amorphous HfO2 surface bearing 6.7 OH groups per nm², reaction HfI4 → HfI3* + I*, A = 1.19 nm² per cell
functional: r2SCAN+rVV10
remark: one patch of a glass that a learned potential made
length of the new Hf-O bond in the product: 2.01 Å
length of the new I-Hf bond in the product: 3.01 Å

amorphous Al2O3 surface bearing 7.2 OH groups per nm², reaction O-H* + Hf(NO3)4 → O-Hf(NO3)3* + HNO3, A = 1.11 nm² per cell
functional: r2SCAN+rVV10
remark: one patch of a glass that a learned potential made; other bonds change too; the slab has a lower form
length of the new Hf-O bond in the product: 1.85 Å